Calculated properties

According to r2SCAN+rVV10 fit to orders, mean field, Mn2ScSbO6 [P21/c] (transition: Néel) has a mean-field Néel temperature by the fit to orders of 75 K.
According to r2SCAN+rVV10 fit to orders, CoCO2Br2 [I-42d] (transition: Néel) has a mean-field Néel temperature by the fit to orders of 213 K, a Curie-Weiss temperature by the fit to orders of -222 K, a magnon bandwidth by the fit to orders of 37 meV and a magnon speed by the fit to orders of 14.8 km/s.